Calculated properties

## a-Ga2O3, O atom (bonded to 3 Ga; 3.54 Å from the defect) at interstitial H (charge +1; as a hydroxyl; nearest metals Ga at 2.3 Å, Ga at 2.3 Å, Ga at 2.8 Å, Ga at 2.8 Å and Ga at 3.2 Å)
HSE06 on r²SCAN geometries results
remark: such values missed their lab check; a learned potential made the glass
nuclear quadrupole coupling constant C_Q of ¹⁷O: 6.50 MHz

## hydroxylated monoclinic ZrO2(-111) with 4.5 bridging OH/nm², reaction O-H* + SiH2(NEt2)2 → O-SiH2(NEt2)* + HNEt2 (first ligand exchange), 1.33 nm² surface cell
ωB97M-V//r²SCAN+rVV10 results
remark: r2SCAN+rVV10 missed its lab check on barriers; a higher saddle may lie on the way; the by-product is still bonded
Eb,rev referenced to the adsorbed products: 0.06 eV

## an extra Al atom in amorphous WO3, charge +3, mean over cells
DFT (r2SCAN) results
remark: not checked against measurements; a learned potential made the glass; a lower path may be missing
migration barrier over 10 Å from the lowest-energy site: 2.81 eV

## A15 V3As (Pm-3n), structure optimized with r2SCAN
r²SCAN + Boltzmann transport with a constant mean free path results
remark: this method missed its lab check
ordinary Hall coefficient for ωcτ ≪ 1 at 295 K (RH < 0 for electrons): 7.28 ×10⁻¹⁰ m³/C